Computed values

## B2O2S (space group I4_1)
r2SCAN results
mass per unit volume: 1.57 g cm⁻³
decomposition energy (negative if stable): 85 meV/atom
energy of cohesion: 5.98 eV atom⁻¹

## BCu2H2LiO10P2 (space group C2/c)
r2SCAN results
mass per unit volume: 3.52 g cm⁻³
decomposition energy (negative if stable): 8 meV/atom
energy of cohesion: 4.96 eV atom⁻¹
experiment: BCu2H2LiO10P2 (monoclinic): density 3.528 g/cm³ (single crystal, X-ray density)

## Ge3Mn5 (space group P6_3/mcm)
r2SCAN results
mass per unit volume: 7.30 g cm⁻³
decomposition energy (negative if stable): -32 meV/atom
energy of cohesion: 3.67 eV atom⁻¹
electronic DOS g(EF): 0.41 per eV per atom

## alpha-OTi
r2SCAN+U results
mass per unit volume: 4.77 g cm⁻³
decomposition energy (negative if stable): 19 meV/atom
experiment: density 4.93 g/cm³ (α, monoclinic, theoretical density)

## O6SiV2 (space group P2_1/c)
r2SCAN+U results
mass per unit volume: 3.52 g cm⁻³
decomposition energy (negative if stable): 153 meV/atom

## CaGe2InRu (space group P4/nmm)
r2SCAN results
mass per unit volume: 6.30 g cm⁻³
decomposition energy (negative if stable): 122 meV/atom
energy of cohesion: 4.08 eV atom⁻¹
electronic DOS g(EF): 0.34 per eV per atom

## Mo3N4P (space group P6_3/mcm)
r2SCAN+rVV10 results
mass per unit volume: 7.22 g cm⁻³
decomposition energy (negative if stable): 289 meV/atom
energy of cohesion: 5.44 eV atom⁻¹
electronic DOS g(EF): 0.53 per eV per atom

## PtHfIrO6 (space group Pmn21)
r2SCAN+rVV10 results
mass per unit volume: 10.92 g cm⁻³
decomposition energy (negative if stable): 30 meV/atom
energy of cohesion: 5.98 eV atom⁻¹
electronic DOS g(EF): 0.16 per eV per atom

## Ge3In2Sb2 (space group P3)
r2SCAN+rVV10 results
mass per unit volume: 5.50 g cm⁻³
decomposition energy (negative if stable): 79 meV/atom
energy of cohesion: 3.33 eV atom⁻¹
electronic DOS g(EF): 0.11 per eV per atom

## SrMo2O7 (space group P4/mbm)
r2SCAN results
mass per unit volume: 3.89 g cm⁻³
decomposition energy (negative if stable): 128 meV/atom
energy of cohesion: 5.66 eV atom⁻¹

## Mg3TaO5 (space group P1)
r2SCAN results
mass per unit volume: 5.96 g cm⁻³
decomposition energy (negative if stable): 60 meV/atom
energy of cohesion: 5.96 eV atom⁻¹

## AlO4P (space group Imma)
r2SCAN results
mass per unit volume: 3.75 g cm⁻³
decomposition energy (negative if stable): 225 meV/atom
energy of cohesion: 5.69 eV atom⁻¹
experiment: AlO4P (berlinite, P3121): density 2.56 g/cm³